DFT results

DFT (PBEsol) gives Cr at the (101̄1)[12̄10] symmetric tilt grain boundary of hcp Ru (one solute atom per 0.66 nm²) (remark: the same calculation in r2SCAN missed its lab check) a minimum segregation energy over all sites, relative to a substitutional site in bulk Ru (negative if bound) of -0.30 eV.